Computed values

Calculations on Hg₃S₂Se [Imm2, no. 44] (with the lattice vectors of Cd₃S₂Se) with r²SCAN yield a calculated energy gap of 0.0 eV.